Calculated properties

(100) Ni₂P₂Sc surface [I4/mmm], slab thickness = 3.7 Å
functional: GGA-PBEsol
surface energy: 1.80 J m⁻²

SrAuAg [Pnma], (110) surface, 7.9 Å film
functional: HSE
remark: doubtful: it includes the strain energy of another functional's geometry
surface energy: 0.74 J m⁻²